First-principles data

[HSE06 on r2SCAN+rVV10 geometries] tetragonal (P42/nmc) ZrO2 with Sc on 6.25% of the cation sites and compensating vacancies on 1.56% of the O sites, clamped to the polar phase's (111) plane at -3% biaxial strain, in its own lowest orientation, one quasi-random Zr30Sc2O63 cell (remark: the same calculation in r2SCAN+rVV10 missed its lab check; the tetragonal cell is distorted, and is tetragonal only on average): energy relative to the polar Pca21 film = -48.1 meV per formula unit
[DFT-LDA] single GeSe sheet adopting the SnS crystal structure, at +4% strain along the armchair axis with the other axis held, uniform polarization reversal at fixed lattice (remark: not checked against measurements): switching barrier = 78.06 meV per 4-atom cell
[ωB97M-V/SMD//B3LYP-D4 with 12 explicit outer waters] aqueous equilibrium [Ce(OH)(H2O)7]³⁺ ⇌ [CeO(H2O)6]²⁺ + H2O + H⁺ (remark: this method missed its lab check; the method's mean absolute error on like measurements is 1.6 log units): pKa at 25 °C = 0.6, standard Gibbs energy of reaction at 25 °C = 3.2 kJ/mol
[ωB97M-V//ωB97X-D3(BJ)] gas-phase DEA channel IrO2(OH) + e⁻ → IrO2⁻ + OH (remark: not checked against measurements): thermochemical threshold energy at 0 K = -0.07 eV
[r2SCAN on r2SCAN+rVV10 geometries] hydroxylated monoclinic HfO2(-111), with 2.3 terminal OH and 2.3 bridging OH per nm², surface Hf atom (bonded to 6 O, and to O of the adsorbate; 1.6 Å below the adsorbate-free surface's top heavy atom) beside intact adsorbed (3-aminopropyl)triethoxysilane, coverage 0.76 per nm² (remark: partly dissociated, with a bond stretched by over 18%; a bond of the surface opens): Bader charge of Hf (ground state) = 2.67 e, Bader charge of Hf (with the core hole, counting its charge) = 2.81 e
[rev-vdW-DF2//r2SCAN+rVV10] bare W(110), reaction Hf(MeCp)2Me(OMe) → C14H19HfO* + H* (by C-H scission; Hf(MeCp)2Me(OMe) = methoxo(methyl)bis(methylcyclopentadienyl)hafnium) at a full inhibitor layer of 3-hexyne (bound by hexyne → C6H9* + ½ H2; 3.4 per nm²), less one molecule per cell,, 1.48 nm² cell (remark: not checked against measurements; an unconfirmed saddle): transition-state energy (relative to the separated reactants) = 0.35 eV, activation barrier (from the adsorbed state) = 1.17 eV, shift of the transition-state energy by the inhibitor (inhibited less uninhibited surface, each at its best site) = 2.74 eV
[CCSD(T)//PBE0-D3(BJ)] gas-phase reaction SnCl4 + NH3 → SnCl3(NH2) + HCl (remark: not checked against measurements): reaction enthalpy at 298 K = 62.8 kJ/mol
[r2SCAN ΔSCF on r2SCAN+rVV10 geometries] clean Si(100)-p(2×2) surface with asymmetric dimers, Si atom (bonded to 2 C and 2 Cl) of intact adsorbed SiMe2Cl2, coverage 0.85 × 10¹⁴ cm⁻² (remark: its lab check passed, but had no case like this; at best metastable, as a reacted form is lower): initial-state part of the Si 2p3/2 shift (relative to the substrate's own line) = 1.96 eV
[r2SCAN+rVV10] α-quartz SiO2(0001) with a geminal silanol density of 9.7 nm⁻², after 9.7 nm⁻² of surface OH was swapped for F, reaction OH(surface) + HF(g) → F(surface) + H2O(g), 1.44 nm² surface cell (remark: not checked against measurements): mean reaction energy (from zero up to this coverage) = -0.21 eV, mean reaction energy (from 6.3 per nm² up to this coverage) = -0.22 eV
[rev-vdW-DF2] CH3C(C)CH on CN-precovered Ru(0001) (2.0 CN/nm²), surface cell area 1.02 nm²: shortest bond from adsorbate C to surface Ru = 1.99 Å, longest C-C bond length within the adsorbate = 1.50 Å, longest C-H bond length within the adsorbate = 1.11 Å
[LAK on r2SCAN geometries] amorphous GaZnO_x (Ga/Zn = 5/1), O atom (bonded to 3 Ga; 3.67 Å from the defect) at interstitial H (charge +1; as a hydroxyl; nearest metals Ga at 2.4 Å, Ga at 2.6 Å, Ga at 2.6 Å, Ga at 2.8 Å and Ga at 3.4 Å) (remark: such values missed their lab check; a learned potential made the glass; includes a lasting rearrangement of the glass): quadrupole coupling C_Q of ¹⁷O = 5.21 MHz
[LAK + defect scattering theory] Al3Zr (zirconium trialuminide) (space group No. 139), F substituting for Al in an off-center position, 4d Wyckoff site of Al, ZrAl3 structure type, Pearson symbol tI16 (remark: not checked against measurements): residual resistivity in the dilute limit (averaged over directions) = 44.5 μΩ cm per at.%
[hybrid DFT (HSE06)] B-for-S substitution in a freestanding 2H-phase WS2 monolayer (remark: a lower bound, as the guest's own compounds aren't counted; not checked against measurements): formation energy when neutral (W-rich, with B from α-B) = 2.92 eV, formation energy when neutral (S-rich, with B from α-B) = 4.29 eV
[r2SCAN on r2SCAN+rVV10 geometries] hydroxylated (-111) surface of monoclinic ZrO2 with 4.5 bridging OH groups per nm², surface O atom (bonded to 4 Zr; 2.6 Å below the surface's top heavy atom; one of 6 alike): Bader charge of O (ground state) = -1.33 e, Bader charge of O (with the core hole, counting its charge) = -0.84 e, range of the initial-state O 1s shifts over the like atoms (highest less lowest) = 0.06 eV
[DFT (r2SCAN)] In-Ga-Zn oxide (amorphous, 3:1:2 metal atomic ratio), O atom (bonded to 1 In and 2 Ga; 1.68 Å from the defect) at interstitial H (charge +1; as a hydroxyl; nearest metals In at 2.6 Å, In at 2.6 Å, In at 2.7 Å, Ga at 2.8 Å and Ga at 2.9 Å) (remark: not checked against measurements; a learned potential made the glass; without the cell's charged background, about 0.2 eV higher per unit of positive charge; with the core hole its sign may differ): initial-state O 1s binding-energy shift (relative to its element's mean in the defect-free film) = 0.42 eV, initial-state O 1s binding-energy shift (relative to the same atom without the defect) = 0.14 eV
[LAK on r2SCAN geometries] amorphous In-Zn oxide (In:Zn = 1:3), O atom (bonded to 1 In and 2 Zn; 2.94 Å from the defect) at an O vacancy holding one H (charge -1; as H on metal; the missing O was bonded to 1 In and 3 Zn; nearest metals Zn at 1.5 Å, Zn at 1.7 Å, Zn at 1.8 Å, Zn at 2.6 Å and Zn at 2.9 Å) (remark: such values missed their lab check; a learned potential made the glass; metals trap two of the electrons, and in HSE06 such forms are almost never as stable as charge +1): quadrupole coupling C_Q of ¹⁷O = 4.90 MHz
[HSE06-D3//r2SCAN+rVV10] H2S adsorbed on bare diamond(100), with symmetric dimers (2×1), coverage 0.99 per nm², reacted: split into SH (on C) and H (on C), 1 S-H bond opened (remark: the same calculation in r2SCAN+rVV10 missed its lab check; other products may be lower): reactive adsorption energy from the gas (negative if exothermic) = -2.97 eV
[optB88-vdW//rev-vdW-DF2] SiFN(CH3)2(ads) → N(CH3)2(ads) + SiF(ads) on NbSi2(10-12) with Si termination (remark: not checked against measurements): reaction energy (each species adsorbed separately) = -0.34 eV
[harmonic transition-state theory on RPBE//rev-vdW-DF2] the reaction TiCl2* + H* → TiCl* + HCl* on Al-terminated γ-TiAl(110): log10 of the backward rate constant in s⁻¹ (300 °C, per site at unit coverages) = 11.5
[DFT (PBEsol)] fcc Cu(111) / L12 Al3Lu(111) junction, stack given from the bottom upwards, 16:3 matched surface cells, coherency strain up to 0.4%, azimuthal misorientation 30° between successive crystals' close-packed rows (remark: the same calculation in r2SCAN missed its lab check; an idealized interface): work of adhesion (between the lower Cu and the upper Al3Lu) = 2.74 J/m²
[dielectric-dependent range-separated hybrid r2SCAN] Se adatom on a freestanding InSe monolayer (remark: a charge is only barely stable): most stable charge with Fermi level in mid gap = 0.00 e, highest stable charge = 1 e, lowest stable charge = -1 e
[r2SCAN-D4/SMD//B3LYP-D4] HF2⁻-mediated Si–O bond scission in the SiO2 model cluster SiF3-OSi(OH)2F in water, 3 additional explicit H₂O, etchant at 1 mol L⁻¹, associative reaction path (remark: this method missed its lab check): Gibbs energy barrier at 25 °C (largest rise from the reactants or any minimum reached first) = 22.7 kJ/mol, log10 of the Eyring rate per bond in s⁻¹ (25 °C, 1 mol/L of etchant) = 8.8
[DFT (PBEsol)] wurtzite GaN with 16.7% Mg and 16.7% Zr on the cation sublattice, unstressed, disorder represented by a single Ga32Mg8Zr8N48 quasirandom cell (remark: not checked against measurements): electromechanical coupling kt² = 10.0 %
[PBE0-D3(BJ)//ωB97X-D3(BJ)] gaseous MoCp(CO)2, name: dicarbonyl(cyclopentadienyl)molybdenum: vertical ionization energy = 7.16 eV